Calculated properties

## CaAgAsS3 (#198)
evGW0 from r2SCAN results
least direct gap by evGW0: 4.50 eV

## Ba4Sr(O2)5 (#87)
evGW0 from r2SCAN results
least direct gap by evGW0: 5.27 eV

## Ba2AlTaO6 (barium aluminum tantalate) (#225)
evGW0 from r2SCAN results
least direct gap by evGW0: 5.99 eV

## Ga4SnO7 (Pmn21)
evGW0 from r2SCAN results
least direct gap by evGW0: 5.55 eV